DFT results

- BaPt3In4 (R-3m): r2SCAN meta-GGA spectral extent of optical hyperbolicity 0.00 eV, absorptive part ε2 of the interband dielectric function averaged from 800 to 2500 nm 36
- Ni5Ga2Al (Cmmm): r2SCAN meta-GGA spectral extent of optical hyperbolicity 0.00 eV, absorptive part ε2 of the interband dielectric function averaged from 800 to 2500 nm 47
- ZrTiAuN (Cmcm): r2SCAN meta-GGA spectral extent of optical hyperbolicity 0.00 eV, absorptive part ε2 of the interband dielectric function averaged from 800 to 2500 nm 37
- Sc2MgPt2 (P4/mbm): r2SCAN meta-GGA spectral extent of optical hyperbolicity 0.00 eV, absorptive part ε2 of the interband dielectric function averaged from 800 to 2500 nm 39
- Mg2Rh3Al5 (C2/c): r2SCAN meta-GGA spectral extent of optical hyperbolicity 0.00 eV, absorptive part ε2 of the interband dielectric function averaged from 800 to 2500 nm 42
- Ag2ZnAl3 (P4/mmm): r2SCAN meta-GGA spectral extent of optical hyperbolicity 0.00 eV, absorptive part ε2 of the interband dielectric function averaged from 800 to 2500 nm 60
- Ca2Rh3PdGe4 (P-4m2): r2SCAN meta-GGA spectral extent of optical hyperbolicity 0.00 eV, absorptive part ε2 of the interband dielectric function averaged from 800 to 2500 nm 48
- SrPdIn3 (I4mm): r2SCAN meta-GGA spectral extent of optical hyperbolicity 0.00 eV, absorptive part ε2 of the interband dielectric function averaged from 800 to 2500 nm 29
- CaZn11Al (C2/m): r2SCAN meta-GGA spectral extent of optical hyperbolicity 0.00 eV, absorptive part ε2 of the interband dielectric function averaged from 800 to 2500 nm 67
- Sc6Mg5Al (Cmmm): r2SCAN meta-GGA spectral extent of optical hyperbolicity 0.00 eV, absorptive part ε2 of the interband dielectric function averaged from 800 to 2500 nm 23
- PdSn3 (Cmcm): r2SCAN meta-GGA spectral extent of optical hyperbolicity 0.00 eV, absorptive part ε2 of the interband dielectric function averaged from 800 to 2500 nm 64
- YPd4CuIn2 (R-3m): r2SCAN meta-GGA spectral extent of optical hyperbolicity 0.00 eV, absorptive part ε2 of the interband dielectric function averaged from 800 to 2500 nm 26
- ScMgNiRh (P4mm): r2SCAN meta-GGA spectral extent of optical hyperbolicity 0.00 eV, absorptive part ε2 of the interband dielectric function averaged from 800 to 2500 nm 59
- CaIn6Sn5 (Immm): r2SCAN meta-GGA spectral extent of optical hyperbolicity 0.00 eV, absorptive part ε2 of the interband dielectric function averaged from 800 to 2500 nm 88
- Pd7InBi2Te2 (I4/mmm): r2SCAN meta-GGA spectral extent of optical hyperbolicity 0.00 eV, absorptive part ε2 of the interband dielectric function averaged from 800 to 2500 nm 47
- La5Cu4Ag (P4/mmm): r2SCAN meta-GGA spectral extent of optical hyperbolicity 0.00 eV, absorptive part ε2 of the interband dielectric function averaged from 800 to 2500 nm 21
- Co3Ir (I4/mmm): r2SCAN meta-GGA spectral extent of optical hyperbolicity 0.00 eV, absorptive part ε2 of the interband dielectric function averaged from 800 to 2500 nm 39
- SrCuAu (P-6m2): r2SCAN meta-GGA spectral extent of optical hyperbolicity 0.00 eV, absorptive part ε2 of the interband dielectric function averaged from 800 to 2500 nm 17
- Zr3RhAl3 (Cmcm): r2SCAN meta-GGA spectral extent of optical hyperbolicity 0.00 eV, absorptive part ε2 of the interband dielectric function averaged from 800 to 2500 nm 33
- Ti2RhAu (P4/mmm): r2SCAN meta-GGA spectral extent of optical hyperbolicity 0.00 eV, absorptive part ε2 of the interband dielectric function averaged from 800 to 2500 nm 50
- La6In5Bi (Immm): r2SCAN meta-GGA spectral extent of optical hyperbolicity 0.00 eV, absorptive part ε2 of the interband dielectric function averaged from 800 to 2500 nm 32
- Pd6As2Se (C2/m): r2SCAN meta-GGA spectral extent of optical hyperbolicity 0.00 eV, absorptive part ε2 of the interband dielectric function averaged from 800 to 2500 nm 40
- V2Al3 (P4/m): r2SCAN meta-GGA spectral extent of optical hyperbolicity 0.00 eV, absorptive part ε2 of the interband dielectric function averaged from 800 to 2500 nm 39
- Sr2P3 (Pnna): r2SCAN meta-GGA spectral extent of optical hyperbolicity 0.38 eV, absorptive part ε2 of the interband dielectric function averaged from 800 to 2500 nm 5.3